First-principles data

| Compound | System | Theory | Remark | Lowest-formation-energy charge state across the whole amorphous In3GaZn2O8 band gap [e] |
|---|---|---|---|---|
| substitutional Sn on an In site near the amorphous HfO2/amorphous In3GaZn2O8 interface | at a depth of 1.5 Å in amorphous In3GaZn2O8 from interface 1 | TASK | one site in one model; shallow levels aren't counted | 1 |
| an O vacancy near the interface of amorphous Al2O3 on amorphous In3GaZn2O8 | 2.6 Å into the amorphous In3GaZn2O8 from interface 1, at a site bonded to 3 In + 1 Zn | r²SCAN | one site in one model; shallow levels aren't counted; the defect moves or rebonds away from this site; a lower structure may be missing | 2 |